* Ta₅W₃ intermetallic (P4/mmm): TASK density of states within about 0.2 eV of the Fermi level 0.849 states/eV per atom
* AgAu₅In₄Sb₄ (silver gold indium antimonide) (P-1): r2SCAN longest distance from In to its first shell of neighbours 2.902 Å
* Al₆NP₄As (P3m1), at p = 8 GPa: M06-SX computed smallest direct gap 1.230 eV, median energy of the optical transitions 6.143 eV
* MgCd₃Se₂Te₂ (P3m1): HSE06 computed band gap 1.36 eV